{"formula": "Cr(CO)6 adsorbed on α-cristobalite SiO2(101) with 2.4 OSiMe3 and 2.4 OH per nm²", "case": "coverage 0.61 per nm², intact", "xc": "rev-vdW-DF2//r²SCAN+rVV10", "remark": "not checked against measurements; one of several forms of this termination", "adsorption energy E_ads (negative = exothermic) [eV]": -0.38}
{"formula": "GaMe3 adsorbed on Si(111), with one Cl on each top Si atom", "case": "coverage 0.87 × 10¹⁴ cm⁻², molecular state", "xc": "r²SCAN+rVV10", "remark": "not checked against measurements", "adsorption energy E_ads (negative = exothermic) [eV]": -0.38}